formula	case	functional	remark	result
van der Waals heterostructure of monolayer SnSe$_{2}$ on polar monolayer Al$_{2}$Se$_{3}$ (α-In$_{2}$Se$_{3}$ structure)	1×1 on 1×1 cells, the polar layer strained to fit, the polar layer's dipole towards SnSe2, which lies on its fourfold side	optB86b-vdW	not checked against measurements; rough, as the gap is nearly or fully closed	calculated band-gap energy 0.00 eV
antipolar Pbca phase of ZrO$_{2}$ with Zn substituted on 3.12% of the cation sites and 1.56% of the O sites vacant for charge compensation	clamped to the polar phase's (111) plane at +2% biaxial strain, in its own lowest orientation, one quasi-random Zr31ZnO63 cell	LDA	not checked against measurements	calculated band-gap energy (counting any defect levels) 3.40 eV
Pca2₁ HfO$_{2}$ with La on 3.12% and V on 3.12% of the cation sites	stress-free, one quasi-random Hf30LaVO64 cell, uniform polarization reversal with oxygen crossing the cation planes, through Pbcm	HSE06 on r2SCAN+rVV10 geometries	-	calculated band-gap energy (at the transition state) 3.10 eV
polar orthorhombic (Pca21) Hf0.25Zr0.75O2 with La on 12.5% of the cation sites and compensating vacancies on 3.12% of the O sites	stress-free, one quasi-random Zr21Hf7La4O62 cell, lowest unconstrained path found for polarization reversal in 32 formula units	HSE06 on r2SCAN+rVV10 geometries	the polar phase is strongly distorted	calculated band-gap energy (at the transition state) 5.18 eV
wurtzite-type Zn$_{0.67}$Mg$_{0.33}$O containing Ti at 4.17% of cation sites and charge-balancing cation vacancies at 4.17% of cation sites	stress-free, one quasi-random Zn28Mg16Ti2O48 cell, uniform polarization reversal through the layered hexagonal structure	HSE06 on r2SCAN+rVV10 geometries	-	calculated band-gap energy (at the transition state) 3.60 eV
polar orthorhombic (Pca21) ZrO$_{2}$ with Nd on 6.25% of the cation sites and compensating vacancies on 1.56% of the O sites	(001) film at -2% biaxial strain, one quasi-random Zr30Nd2O63 cell	r²SCAN	not checked against measurements; 4f levels left out	calculated band-gap energy (counting any defect levels) 3.85 eV
polar orthorhombic (Pca21) Hf0.5Zr0.5O2	clamped to the polar phase's (011) plane at -3% biaxial strain, in its own lowest orientation, one quasi-random Hf16Zr16O64 cell	HSE06 on r2SCAN+rVV10 geometries	not checked against measurements	calculated band-gap energy 5.65 eV
wurtzite ZnO with Na on 8.33% of the cation sites and compensating vacancies on 4.17% of the O sites	stress-free, one quasi-random Zn44Na4O46 cell	r²SCAN	the same calculation in HSE06 missed its lab check	calculated band-gap energy (counting any defect levels) 1.05 eV
tetragonal (P42/nmc) HfO$_{2}$ co-doped with 9.38 at.% Al and 9.38 at.% P (cation basis)	stress-free, one quasi-random Hf26Al3P3O64 cell	PBEsol	not checked against measurements; the tetragonal cell is distorted, and is tetragonal only on average	calculated band-gap energy (counting any defect levels) 4.11 eV
Sr/Sn co-doped rocksalt AlN with 8.33% Sr and 8.33% Sn on the cation sites	stress-free, one quasi-random Al40Sr4Sn4N48 cell	HSE06 on r2SCAN+rVV10 geometries	this method missed its lab check	calculated band-gap energy (counting any defect levels) 4.39 eV
AlS/PtS$_{2}$ bilayer with AlS in the GaSe structure on top, antiparallel, AbC BaaB stacking	sites lettered from the bottom, anions in capitals, strained to a common lattice	rev-vdW-DF2 with spin-orbit coupling	not checked against measurements	calculated band-gap energy 1.43 eV
polar orthorhombic (Pca21) ZrO$_{2}$ with Be on 3.12% of the cation sites and compensating vacancies on 1.56% of the O sites	(111) film at -2% biaxial strain, one quasi-random Zr31BeO63 cell, lowest unconstrained path found for polarization reversal in 32 formula units	HSE06 on r2SCAN+rVV10 geometries	-	calculated band-gap energy (at the transition state) 5.48 eV
Hf$_{0.25}$Zr$_{0.75}$O$_{2}$ in the tetragonal P42/nmc structure with Ba replacing 3.12% of the cations, charge-balanced by vacancies on 1.56% of the O sites	stress-free, one quasi-random Zr24Hf7BaO63 cell	HSE06	not checked against measurements; the tetragonal cell is distorted, and is tetragonal only on average	calculated band-gap energy (counting any defect levels) 5.60 eV
polar orthorhombic (Pca21) ZrO2 with Zn on 3.12% of the cation sites and W on 3.12% of the cation sites	stress-free, one quasi-random Zr30ZnWO64 cell, lowest unconstrained path found for polarization reversal in 32 formula units	HSE06 on r2SCAN+rVV10 geometries	-	calculated band-gap energy (at the transition state) 4.49 eV
Sn-alloyed polar Pca2₁ Hf$_{0.5}$Zr$_{0.5}$O$_{2}$ with Sn on 6.25% of cation sites	(001) film at -2% biaxial strain, one quasi-random Hf15Zr15Sn2O64 cell, uniform polarization reversal with the polar and spacer layers swapping roles	HSE06 on r2SCAN+rVV10 geometries	-	calculated band-gap energy (at the transition state) 5.55 eV
antipolar orthorhombic (Pbca) HfO2 with Y on 6.25% of the cation sites and Ta on 6.25% of the cation sites	clamped to the polar phase's (001) plane at -2% biaxial strain, in its own lowest orientation, one quasi-random Hf28Y2Ta2O64 cell	r²SCAN	not checked against measurements	calculated band-gap energy (counting any defect levels) 4.20 eV
cation-substituted wurtzite AlN with 25 Mg and 25 Hf atoms per 100 cation sites and all dopants in every other cation layer perpendicular to the c axis	stress-free, Al24Mg12Hf12N48 cell, uniform polarization reversal through the layered hexagonal structure	HSE06 on r2SCAN+rVV10 geometries	-	calculated band-gap energy (at the transition state) 2.97 eV
polar orthorhombic (Pca21) HfO2 with La on 6.25% of the cation sites and compensating vacancies on 1.56% of the O sites	clamped to the polar phase's (111) plane at 0% biaxial strain, in its own lowest orientation, one quasi-random Hf30La2O63 cell	r2SCAN+rVV10	not checked against measurements	calculated band-gap energy (counting any defect levels) 3.98 eV
beryllium and zirconium co-doped zinc blende AlN, 12.5 at.% Be and 12.5 at.% Zr on the cation sublattice	stress-free, one quasi-random Al36Be6Zr6N48 cell	HSE06 on r2SCAN+rVV10 geometries	this method missed its lab check	calculated band-gap energy (counting any defect levels) 3.55 eV
vertically stacked bilayer of ZrSSe over SnSe$_{2}$ (ZrSSe ordered Se-Zr-S from below) in AbC AbC stacking	sites lettered from the bottom, anions in capitals, strained to a common lattice	HSE06 on r2SCAN+rVV10 geometries	not checked against measurements	calculated band-gap energy 1.34 eV
wurtzite AlN with 8.33% Sr and 8.33% Zr on the cation sublattice	stress-free, one quasi-random Al40Sr4Zr4N48 cell	HSE06 on r2SCAN+rVV10 geometries	this method missed its lab check	calculated band-gap energy (counting any defect levels) 3.30 eV
wurtzite AlN with 8.33% Ca and 8.33% Zr on the cation sublattice	(0001) film at +3% biaxial strain, one quasi-random Al40Ca4Zr4N48 cell, lowest unconstrained path found for polarization reversal in 48 formula units	HSE06 on r2SCAN+rVV10 geometries	-	calculated band-gap energy (at the transition state) 3.46 eV
zinc blende Zn0.67Mg0.33O with Ge on 4.17% of the cation sites and compensating vacancies on 4.17% of the cation sites	stress-free, one quasi-random Zn28Mg16Ge2O48 cell	HSE06 on r2SCAN+rVV10 geometries	this method missed its lab check	calculated band-gap energy (counting any defect levels) 2.68 eV
antiferroelectric orthorhombic (Pbca) Hf$_{0.5}$Zr$_{0.5}$O$_{2}$ doped with carbon at 1.56% of the anion sites and compensated by vacancies at 1.56% of the oxygen sites	stress-free, one quasi-random Hf16Zr16CO62 cell	r²SCAN	not checked against measurements	calculated band-gap energy (counting any defect levels) 2.68 eV